Calculated properties

According to transition-state theory on optB88-vdW//r2SCAN+rVV10, (1-ethyl-1,4-cyclohexadiene)(ethylbenzene)ruthenium adsorbed on a full inhibitor layer of bis(dimethylamino)dimethylsilane (bound by SiMe2(NMe2)2 + H* → SiC4H12N* + C2H7N; 0.7 per nm²) on methylated amorphous SiO2 (a model of SiOCH), with 2.8 Si-CH3 and 1.4 OH per nm² (1.45 nm² cell) (remark: not checked against measurements; one patch of a glass that a learned potential made; the slab may have a lower form; with estimated vibrations) has a log10 of the rate coefficient for molecular desorption in s⁻¹ at 150 °C of 8.8, a log10 of the rate coefficient for molecular desorption in s⁻¹ at 250 °C of 10.8 and a log10 of the rate coefficient for molecular desorption in s⁻¹ at 350 °C of 12.1.